Calculated properties

gaseous AlCl2(iPr-amd), name: dichloro(N,N'-diisopropylacetamidinato)aluminium
functional: ωB97M-V//ωB97X-D3(BJ)
remark: not checked against measurements; the ion is at best metastable; a dipole-bound anion wouldn't show in this basis
adiabatic electron affinity: -0.06 eV

lone Pd adatom on the H-terminated 4H-SiC(0001) surface, one H per top-layer Si
functional: transition-state theory on HSE06//r2SCAN+rVV10 with r2SCAN+rVV10's prefactor
remark: the same calculation in r2SCAN+rVV10 missed its lab check on barriers
rate per path of hopping in the easiest direction (25 °C): 2.2e+09 s⁻¹
rate per path of hopping in the easiest direction (100 °C): 8.8e+09 s⁻¹
rate per path of hopping in the easiest direction (250 °C): 4.4e+10 s⁻¹
rate per path of hopping in the easiest direction (400 °C): 1.1e+11 s⁻¹

gaseous AlCl2(NMe3), name: dichloro(trimethylamine)aluminium
functional: binary-encounter-Bethe (BEB) theory on G0W0 levels//ωB97X-D3(BJ)
remark: this method missed its lab check
peak total electron-impact ionization cross section: 21.4 Å²

bixbyite In2O3 in Ia-3, Mo on In's site next to interstitial O, charge 0, spin 1/2, on the In site with 6 O at a mean 2.19 Å, about C1 symmetry, nucleus: O with 1 Mo at 1.80 Å and 2 In at 2.21 to 2.30 Å, part of the defect, 1.8 Å from the atom with the most spin
functional: hybrid DFT (HSE06)
net p spin on the atom (in its PAW sphere): -0.031 electrons

Al–Gd co-doped polar o-phase HfO$_{2}$ (Pca2_1) with Al on 6.25% and Gd on 6.25% of cation sites, compensated by vacancies on 3.12% of O sites, σ = 0, Hf$_{28}$Al$_{2}$Gd$_{2}$O$_{62}$ SQS (one configuration), monodomain, direction 1 = longest axis, direction 3 = +P defined from the fluorite structure
functional: r2SCAN+rVV10
remark: not checked against measurements; the polar phase is strongly distorted; uncertain, as one strain is very soft; functionals disagree widely
piezoelectric constant d33: -0.6 pm/V

hydroxylated (101) face of α-cristobalite SiO$_{2}$ with 4.9 OH nm⁻² present as single silanols, band of the antisymmetric C-H stretch of CH3 bonded to C (2 modes per cell) at the reacting site after the step O-SiMe3* + ZnEt2 → O-ZnEt* + SiMe3Et (earlier: SiMe3(NMe2) binds at O-H and loses NMe2 as HNMe2), A$_{cell}$ = 1.6 nm²
functional: DFT-PBEsol
remark: such values missed their lab check in r2SCAN+rVV10; the product may have lower forms
harmonic wavenumber (intensity-weighted mean): 3012 cm-1

diamond cubic Si in Fd$\bar{3}$m, #227, substitutional Se atom complexed with a substitutional Al atom, most stable geometry for each charge state
functional: DFT (r2SCAN)
lowest principal value of the elastic dipole (positive if it expands the crystal) (charge +1, Fermi level at the valence band top): 4.8 eV
middle principal value of the elastic dipole (positive if it expands the crystal) (charge +1, Fermi level at the valence band top): 6.3 eV
highest principal value of the elastic dipole (positive if it expands the crystal) (charge +1, Fermi level at the valence band top): 6.3 eV

substitutional Sb on a Si site at the C54 TiSi$_{2}$(001)/Ta-terminated WC-type TaN(0001) coincidence interface, one solute atom per 1.38 nm², matched at 7:19 surface cells, rotated by 4.2°, TaN strained by -1.2% and -1.8%, with a the shortest axis and c the longest
functional: DFT (r2SCAN)
remark: this method missed its lab check; an idealized interface, with no sites tried inside the TaN; the host has moments that may be an artifact; the conductor would break within itself first
Rice-Wang change in the work of separation per solute atom (negative if embrittling) (solute on the TiSi2 fracture surface): -1.27 eV
change in the work of separation per area (solute on the TiSi2 fracture surface): -0.15 J/m²

RuAl in Pm$\bar{3}$m, #221, randomly distributed Re_Al substitutional defects, defect-to-lattice-site ratio 11.8:100, corresponding to 24% of the aluminum positions
functional: DFT-PBEsol
typical distance from Re to the nearest Re: 2.82 Å
typical distance from Re to the nearest Al: 2.97 Å
typical distance from Re to the nearest Ru: 2.55 Å
typical distance from Al to the nearest Al: 2.93 Å
typical distance from Al to the nearest Ru: 2.56 Å
typical distance from Ru to the nearest Ru: 2.94 Å

am-HfO$_{2}$ with a surface F concentration of 6.7 at./nm², surface O atom (bonded to 3 Hf, and to B of the adsorbate; 3.0 Å below the adsorbate-free surface's top heavy atom) beside intact adsorbed BCl3, adsorbate coverage of 0.84 per nm²
functional: PBEsol ΔSCF on r2SCAN+rVV10 geometries
remark: its lab check passed, but had no case like this; one small patch, and a learned potential made the glass; the surface is metastable, as it has a lower form
core-level O 1s binding energy (from the vacuum level of the adsorbate-free surface, calibrated to one measured line): 537.47 eV
core-level O 1s binding-energy shift (relative to the substrate's own line): 1.69 eV

the aqueous cleavage of the Si-N bond of SiF3-NHSiH3 (a cluster model of silicon nitride) by HF2⁻, 2 further explicit waters, etchant at 1 mol/L, associative path
functional: ωB97M-V/SMD//B3LYP-D4
remark: this method missed its lab check; a deeper minimum may come first, from which it would be higher; ωB97M-V's Si-N barriers are far below those from measured etch rates
Gibbs energy barrier at 25 °C (largest rise from the reactants or any minimum reached first): 30.1 kJ/mol
log10 of the Eyring rate per bond in s⁻¹ (25 °C, 1 mol/L of etchant): 7.5

AlHI* dissociating to AlH* + I* on Al/Cu-terminated θ-CuAl$_{2}$(101)
functional: harmonic transition-state theory on rev-vdW-DF2
remark: this method missed its lab check on barriers
log10 of the forward rate constant in s⁻¹ (200 °C): 10.2
log10 of the forward rate constant in s⁻¹ (300 °C): 10.5
log10 of the forward rate constant in s⁻¹ (400 °C): 10.7
log10 of the backward rate constant in s⁻¹ (300 °C, per site at unit coverages): 9.2

beta-Si$_{3}$N$_{4}$, Tc dopant on a Si site, charge +2, spin 1/2, about Cs symmetry, nucleus: N with 2 Si at 1.79 Å and 1 Tc at 1.85 Å, 1.85 Å from the atom with the most spin
functional: hybrid DFT (HSE06)
isotropic ¹⁴N hyperfine coupling a: 6.35 MHz
axial ¹⁴N hyperfine coupling b (A∥ = a + 2b): 10.9 MHz
quadrupole coupling eQVzz/h of ¹⁴N: -1.32 MHz
field-gradient asymmetry η: 0.34
net spin on the atom (in its Voronoi cell): 0.197 electrons
net s spin on the atom (in its PAW sphere): 0.005 electrons

MoS$_{2}$, Mo primary knock-on atom (PKA), 2H polytype, 6-fold S-coordinated, 150-atom supercell at 0 K, r2SCAN+rVV10 lattice constants, recoil along [-0.32 1 -0.68 -0.47], 16° from the nearest bond direction, impact parameter 0.7 Å to the S atom 2.3 Å ahead, single trajectory at a 22.6 eV recoil
functional: r2SCAN molecular dynamics
potential energy over the perfect crystal's (at 6.38 fs): 2.47 eV
potential energy over the perfect crystal's (at 10 fs): 5.66 eV
potential energy over the perfect crystal's (at 14.11 fs): 8.32 eV
potential energy over the perfect crystal's (at 20.18 fs): 7.46 eV
potential energy over the perfect crystal's (at 30.93 fs): 9.11 eV
potential energy over the perfect crystal's (at 45.97 fs): 12.32 eV

γ-InSe in space group R3m with Sn on 3.12% of its In sites, N(Sn) = 5.3×10²⁰ cm⁻³, bulk layered crystal, periodic array of neutral dopants, site beside 3 Se and 1 In (in its layer's upper half, along z), at the undoped r2SCAN+rVV10 lattice, site symmetry m, no spin-orbit coupling
functional: LAK on r2SCAN+rVV10 geometries
remark: not checked against measurements; another form is close in energy, and other methods may prefer it; one dopant per cell can't show mixed charge states
number of free carriers per dopant in the host's bands: 0.00

water-solvated [Au(NH$_{2}$OH)(OH)] complex, linear, singlet, ligand bound by 1 amine N, protonated at O on N; ligand, in any protonation state: hydroxylamine
functional: B3LYP-D4/C-PCM with no outer waters
O-H bond length of the most positive H: 0.973 Å
zero-point energy: 146.6 kJ/mol
coordination number of Au: 2

polar orthorhombic (Pca21) HfO$_{2}$ with Sn on 6.25% of the cation sites, epitaxially strained to the (001) plane of the polar phase at -2% biaxial strain, in its own lowest-energy orientation, single Hf$_{30}$Sn$_{2}$O$_{64}$ SQS
functional: r2SCAN+rVV10
mean Bader charge of Sn: 2.60 e
mean Bader charge of Hf: 2.73 e
mean Bader charge of O: -1.36 e

diffusion of the pair of substitutional As and a vacancy on Si sites along the Σ5 (310)[001] symmetric tilt grain boundary in fluorite NiSi2
functional: RPBE
remark: not checked against measurements; a lower path may exist
migration barrier (along [001]): 1.52 eV
migration barrier (along [1-30]): 1.68 eV
migration barrier in the easiest direction minus the bulk's: 0.23 eV
migration barrier in the easiest direction minus the bulk's, plus the segregation energy: -0.20 eV

H interstitial in 1:1:1 (In:Ga:Mg) amorphous In-Ga-Mg oxide, 154-atom supercell, sample 2
functional: HSE06 + transition-state theory with r2SCAN prefactors
remark: a learned potential made the glass; the activation energy is too high, to judge by measurements on In-Ga-Zn oxides
activation energy of the defect's diffusivity (charge +1, 100 to 400 °C): 0.91 eV
log10 of the diffusivity's Arrhenius prefactor in cm²/s (charge +1, 100 to 400 °C): -2.9

reaction Rh(CH2CHCHCH2)(Cp)* → Rh(CH2CHCCH2)(Cp)* + H* on Rh(211) precovered with 7.9 NH per nm², lateral cell area: 1.78 nm²
functional: optB88-vdW//rev-vdW-DF2
remark: the same calculation in rev-vdW-DF2 missed its lab check on clean surfaces' barriers; it binds differently on the clean surface
energy of the transition state less that on the clean surface, both relative to the gas: 2.39 eV

amorphous Ga-Zn-O with Ga:Zn = 2:1, O atom (bonded to 2 Ga and 1 Zn; 3.44 Å from the defect) at interstitial H (charge -1; as H on metal; nearest metals Ga at 1.5 Å, Zn at 2.2 Å, Ga at 2.7 Å, Ga at 3.2 Å and Zn at 3.7 Å)
functional: DFT (r2SCAN)
remark: such values missed their lab check; a learned potential made the glass; usually not the lowest form at this charge
quadrupole coupling C_Q of ¹⁷O: 5.38 MHz
field-gradient asymmetry η: 0.39

a-In–Ga–Zn–O with cation ratio In:Ga:Zn = 5:1:6, Zn atom (bonded to 4 O at 1.93 to 2.12 Å), non-defective cell, melt-quench realization 6
functional: LAK on r2SCAN geometries
remark: such values missed their lab check; a learned potential made the glass
quadrupole coupling C_Q of ⁶⁷Zn: 23.4 MHz

Pd$_{2}$Al$_{3}$ in P$\bar{3}$m1, #164, freestanding 0.63-nm-thick (11$\bar{2}$0)-oriented thin film, 3 atomic layers thick, [0001] transport direction, T = 300 K
functional: DFT (r2SCAN)
remark: not checked against measurements
ballistic conductance per width (Fermi level shifted by -0.2 eV): 6.10 G₀/nm
ballistic conductance per width (Fermi level shifted by -0.1 eV): 6.16 G₀/nm
ballistic conductance per width (Fermi level shifted by +0.1 eV): 5.65 G₀/nm
ballistic conductance per width (Fermi level shifted by +0.2 eV): 4.75 G₀/nm

non-crystalline GeSe$_{2}$, reaction Ge-Se + H2S → Ge-SH + H-Se of one molecule with one Ge-Se bond, lowest obtained in a survey of bonds of the same type
functional: rev-vdW-DF2 on r2SCAN+rVV10 geometries
remark: barely checked against measurements; a learned potential made the glass; probably about 0.2 eV too low, to judge by coupled cluster on molecules; the attacked bond doesn't fully break
transition-state energy (relative to the free gas and the empty glass): 0.45 eV